Ga2IrRuSr in I-4m2, tetragonal; r²SCAN; atomic volume: 19.2 A^3/atom